Task: estimate the DFT-LDA result for PbHg4Se4Te (space group I-4m2).
Answer: formation energy -0.17 eV per atom

Q: What does DFT-LDA give for ZnCdO2 (space group P4/mmm)?
A: The volume is 11.2 Å³ per atom.

Task: estimate the DFT (r2SCAN) result for SrLaNaSSe2 (space group Cmcm, no. 63).
Answer: lowest optical phonon at the zone centre (negative if imaginary) 32.91 cm⁻¹

Q: What does DFT (r2SCAN) give for SrZn2GeSi (space group I4mm, no. 107)?
A: The resistivity times mean free path, ρλ (along c) is 40.88 10⁻¹⁶ Ω m².